Simulation summary

Compound	Space group	Case	Method	Remark	Result	experiment
Al8Cu	-	(100)-oriented film, parent-cubic {110} orientation, thickness of about 8 Å, with replacement of the outermost aluminum by gallium	BEEF-vdW	doubtful	electronic density of states near the Fermi level (within about 0.2 eV) 0.357 states/eV per atom	-
cubic TaHfK2O6	Fm-3m, #225	Y on the K site (YK), 1 of 8 replaced	HISS	-	electronic density of states near the Fermi level (within about 0.4 eV) 0.257 states/eV per atom	-
hexagonal CuAu2Y3Mg3	P-62m, #189	-	PBEsol	-	lowest zone-centre optic mode frequency (negative when imaginary) 76.63 1/cm	-
triclinic BiK3O4	P-1, #2	-	HSE06	-	calculated direct band gap 2.895 eV	-
monoclinic Nb2PdS2Se4	C2/m, #12	neutral S on the Se site (SSe) (next to 2 Nb and 1 Pd), 27-atom supercell, referenced to the pure elements	SevenNet-l3i5 (machine-learned potential)	doubtful: it includes the strain energy of another functional's geometry	formation energy -0.14 eV	-
trigonal Al2In4N5P	P3m1, #156	C on the N site (CN) (site 5 of 5), 1 of 15 replaced	GAM	-	substitutional energy 2.81 eV	-
rhombohedral TaLaBa2O6	R-3, #148	Te on the Ta site (TeTa), 1 of 4 replaced	r2SCAN+rVV10	-	maximum spin magnetic moment on a single atom 0.164 μB	-
Li2ZnGeSe4	Pc	Sb substituting for Se (site 3 of 4), 1 in 16	DD-PBE0	-	calculated largest Eg near the Fermi energy 1.560 eV; calculated electronic gap between occupied and empty levels 1.560 eV; total spin magnetic moment of the cell 1 μB; maximum spin magnetic moment on a single atom 0.341 μB	undoped Li2ZnGeSe4 (monoclinic, Pc): band gap 1.86 eV
orthorhombic WHfSi	Pnma, #62	Li on the W site (LiW), 1 of 8 replaced	LDA	doubtful: it includes the strain energy of another functional's geometry	substitutional energy 0.81 eV	-
tetragonal Ga3InIr4La2	P-4m2, #115	-	PBEsol	-	electronic density of states near the Fermi level (within about 0.4 eV) 0.490 states/eV per atom; polycrystalline shear modulus in the Voigt-Reuss-Hill approximation 35.83 GPa; Young's modulus E in the Hill approximation 99.11 GPa; elastic stiffness coefficient c11 189.7 GPa; elastic stiffness coefficient c12 101.5 GPa; elastic stiffness coefficient c13 122.8 GPa	-
tetragonal Au4PtY5 (110) surface	P4/mmm, #123	film 5.0 angstroms in thickness	PBEsol	-	electronic density of states near the Fermi level (within about 0.2 eV) 0.873 states/eV per atom	-
Pt4CuAl3	Fmmm	(100) surface, 4.0 Å film	r2SCAN	-	electronic density of states near the Fermi level (within about 0.2 eV) 0.412 states/eV per atom	-
tetragonal Cu2V3	I4/mmm, #139	-	PET-OMat-S (machine-learned potential)	-	formation energy 0.03 eV/atom	-
rhombohedral Mo3W2Ta3	R-3m, #166	neutral B in an interstitial position (B(i)), periodic cell with 32 atoms	HSE06	-	electronic density of states near the Fermi level (within about 0.4 eV) 0.442 states/eV per atom	-
rhombohedral Ga2V5C3	R-3m, #166	neutral vanadium on the Ga site, 40-atom supercell, referenced to the pure elements	MACE-MPA-0 (machine-learned potential)	-	formation energy 1.19 eV	-
cubic InPd3	Pm-3m, #221	Co on the In site (CoIn), 1 of 8 replaced	AM05	doubtful: it includes the strain energy of another functional's geometry	substitutional energy 2.71 eV	-
SrMg4Y3	P4/mmm	Li substituting for Mg, 1 in 16	r2SCAN	-	substitutional energy 0.45 eV	-
orthorhombic ordered Ga0.5Al0.5Sb	Pmm2, #25	Sn on the Ga site (SnGa) (site 3 of 3), 1 of 6 replaced	LDA	-	calculated largest Eg near the Fermi energy 0.263 eV; calculated electronic gap between occupied and empty levels 0.000 eV	-
NpAs	Fm-3m	(001) surface, 14.3 Å film	PBEsol	-	work function Φ 3.76 eV	-
Pt6Cr2B	-	(111)-oriented film, ca. 14 Å thick, in the ordered crystal's own setting	r2SCAN	-	magnetization M 0.79 μ_B/atom	-
tetragonal AgPt5 (110) surface	P4/mmm, #123	film 3.9 angstroms in thickness	MS-PBEl	-	electronic density of states near the Fermi level (within about 0.2 eV) 1.380 states/eV per atom	-
Pd2NiAu3Sn6	C2/m	(110) surface, 12.1 Å film	r2SCAN	-	surface energy γ 0.93 J m-2	-
Nb6AlSn	Pm-3	-	AM05	-	electronic density of states near the Fermi level (within about 0.4 eV) 1.198 states/eV per atom	-
monoclinic Al3Ga2In3As8	Cm, #8	neutral Al monovacancy (VAl) (site 3 of 3), 48-atom supercell, referenced to the pure elements	SCAN+rVV10	doubtful: it includes the strain energy of another functional's geometry	formation energy 3.41 eV	-
2H-TaS2	P6_3/mmc, #194	Bi on the Ta site (BiTa), Bi doping level: 5.56%	r2SCAN+D3(BJ)	-	cell length a 3.352 Å; c-axis length 12.12 Å; ⟨d⟩ from the doped site to its 6 NNs 2.690 Å; per-atom volume change ΔV/V0 2.287 %	-
monoclinic Ni8Co4Mn	C2/m, #12	-	r2SCAN	-	shortest interatomic distance 2.436 Å	-
monoclinic ZrSc3O	Cm, #8	neutral Sc monovacancy (VSc) (site 2 of 4), periodic cell with 30 atoms	HSE06	-	electronic density of states near the Fermi level (within about 0.4 eV) 0.695 states/eV per atom	-
triclinic Ta4In4CO15	P1, #1	-	r2SCAN+D3(BJ)	-	maximum spin magnetic moment on a single atom 1.171 μB	-
hexagonal Zn4YMg	P6/mmm, #191	neutral Y monovacancy (VY), periodic cell with 36 atoms	HSE06	-	electronic density of states near the Fermi level (within about 0.4 eV) 0.395 states/eV per atom	-
Ca2CoPt3Si4	P-4m2	neutral Si vacancy (site 1 of 3), 30-atom cell	PBEsol	-	electronic density of states near the Fermi level (within about 0.4 eV) 0.521 states/eV per atom; spin polarization around the Fermi energy 5.07 %; maximum spin magnetic moment on a single atom 0.461 μB	-
orthorhombic ZnCu5Sc6	Cmmm, #65	-	PBEsol	without LO-TO splitting	highest optical phonon frequency at Γ 243 1/cm	-
rhombohedral CuLi4Cl5	R3m, #160	Br on the Cl site (BrCl) (site 5 of 5), Br doping level: 6.67%	WC	-	calculated largest Eg near the Fermi energy 1.682 eV; calculated electronic gap between occupied and empty levels 1.682 eV	-